Computed values

β-Ga2O3 (space group C2/m) doped with 6.3×10²⁰ cm⁻³ V substituting for 1.67% of the Ga, neutral dopants in a periodic supercell, site with 6 O neighbours, lattice fixed at the undoped host's r2SCAN values, site symmetry m
functional: DFT (r2SCAN)
remark: not checked against measurements
average bond length around V: 2.022 Å
minimum nearest-neighbor bond length d_min of V: 1.943 Å
maximum nearest-neighbor (NN) distance d_max of V: 2.091 Å
displacement Δr of V relative to the host lattice site: 0.02 Å
total moment μ_tot per dopant: 2 Bohr magnetons
average distance from the original host atom to its nearest neighbors before substitution: 1.998 Å